First-principles data

Task: estimate the ωB97M-V/SMD//B3LYP-D4 result for the intermediate in the aqueous cleavage of the Si-H bond of Si(OH)-H on an edge of a ten-atom cage cut from silicon and capped with H, as on a (100) face (a cluster model of silicon) by NH2O⁻ (3 further explicit waters, etchant at 1 mol/L, associative path; at this point: adduct).
Answer: WBI(Si–H_leaving) 0.83, intrinsic atomic orbital partial charge on the central silicon atom 0.95 e and IAO charge q(H) of the leaving atom -0.20 e

Q: What does ωB97M-V/SMD//B3LYP-D4 give for the second transition state in the aqueous cleavage of the Si-H bond of Si(SiH3)2F-H (a cluster model of silicon) by NH2O⁻ (3 further explicit waters, etchant at 1 mol/L, associative path; at this point: Si-O forms)?
A: The WBI(Si–H_leaving) is 0.78, the intrinsic atomic orbital partial charge on the central silicon atom is 0.95 e, the IAO charge q(H) of the leaving atom is -0.26 e and the Wiberg bond index of the forming Si–O bond is 0.10.